- AuLiSc2Sn2 (I-42d, no. 122): r²SCAN bulk modulus 73 GPa
- RhSSb (P213, no. 198): r²SCAN shear modulus 81 GPa, Young's modulus 201 GPa